First-principles data

[r²SCAN] cubic GaAgAuSc (F-43m): energy of formation = -0.49 eV per atom
[r²SCAN] orthorhombic NiPt3Y2Ge4 (C222) (remark: doubtful: it relaxed to a cell whose proportions differ from the given one's by over 8%): density of states within about 0.4 eV of the Fermi level = 0.509 states/eV per atom
[HSE] DyAgTe2 (P-421m) (remark: doubtful): theoretical band gap = 1.51 eV
[MACE-MPA-0 (machine-learned potential)] hexagonal AlBa2 (P-62m): energy of formation = -0.03 eV per atom
[GGA-PBEsol] Ga2IrSc, (110)-oriented film, ~8 Å thick, indexed on the ordered crystal's axes, outermost Sc replaced by Y: mean distance to the nearest neighbour = 2.541 Å, height between the outermost atoms = 6.809 Å, distance from a replaced site to the nearest atom of the rest of the film = 2.755 Å
[MS-PBEl] trigonal WTaSSe3 (P-3m1), neutral S vacancy defect (Vac_S), calculated in a cell of 36 atoms: density of states within about 0.4 eV of the Fermi level = 0.365 states/eV per atom
[r²SCAN] (11-20) epsilon-W2C surface, 10.4 Å thin film: surface energy = 3.42 J/m²
[GGA-PBEsol] BaPbHgO2Br2 (Cm), (010) surface, 6.2 Å film: theoretical smallest direct gap = 2.745 eV
[MACE-MPA-0 (machine-learned potential)] trigonal Al4GaInP6 (P3m1), neutral Al vacancy defect (Vac_Al) (site 4 of 4), supercell size: 48 atoms, reference: pure elements: defect formation energy = 3.51 eV
[SevenNet-0+D3(BJ) (machine-learned potential)] trigonal MgBa2F6 (P-3m1), neutral O interstitial (O_i), supercell size: 27 atoms, reference: pure elements: defect formation energy = 2.95 eV
[optB88-vdW] tetragonal Ni3Pd5 (P4/mmm), Co dopant on a Ni site (Co_Ni) (site 2 of 2), doped with 16.7% cobalt: density of states within about 0.4 eV of the Fermi level = 1.453 states/eV per atom, spin polarisation near the Fermi level = -53.75 %, net spin moment of the cell = 9.127 μB, largest spin moment on one atom = 2.000 μB
[HSE] (11-20) trigonal Ga3BN2P2 surface (P3m1), 8.3 Å thin film: ionization potential = 5.43 eV
[DFT-LDA] C54 TiGe2 (Fddd), (010) surface, 4.3 Å film: density of states within about 0.2 eV of the Fermi level = 0.720 states/eV per atom
[DFT-LDA] Ta2W2SSe7 (P3m1), neutral W vacancy (next to 6 Se), 48-atom cell: density of states within about 0.4 eV of the Fermi level = 0.507 states/eV per atom
[GGA-PBEsol] Mg3BN3 (P63/mmc), Pt substituting for B, 1 in 6: net spin moment of the cell = 1 μB, largest spin moment on one atom = 0.326 μB
[HSE] orthorhombic Al5Ru6Ta (Cmmm), neutral Ru vacancy defect (Vac_Ru) (next to 7 Al, 6 Ru and 1 Ta), calculated in a cell of 36 atoms: density of states within about 0.4 eV of the Fermi level = 0.439 states/eV per atom
[r²SCAN] PdCuZnAl (F-43m): theoretical band gap = 0.00 eV
[r2SCAN+SOC] InGaAs2 (P-4m2), neutral In-on-Ga antisite, 32-atom cell, from the pure elements: defect formation energy = 0.12 eV
[rVV10] orthorhombic MoNb2ZrS8 (Pmm2): theoretical band gap = 0.00 eV
[HSE] (1 1 1) cubic Ru6Hf2C surface (Fm-3m), 4.6 Å thin film: density of states within about 0.2 eV of the Fermi level = 0.803 states/eV per atom
[GGA-PBEsol] tetragonal Ta3Si2 (P4/mbm), As dopant on a Si site (As_Si), 1/12 substitution: density of states within about 0.4 eV of the Fermi level = 0.547 states/eV per atom
[optB88-vdW] SrPd2P4 (I4/mmm): density of states within about 0.4 eV of the Fermi level = 0.235 states/eV per atom
[r2SCAN+SOC] (1 1 0) cubic GaCuAuSc surface (F-43m), 6.7 Å thin film: work function = 4.12 eV
[HSE] orthorhombic ZnLa3O (Imma), neutral La-on-Zn antisite defect (La_Zn), supercell size: 30 atoms, reference: pure elements (remark: doubtful: it includes the strain energy of another functional's geometry): defect formation energy = 1.30 eV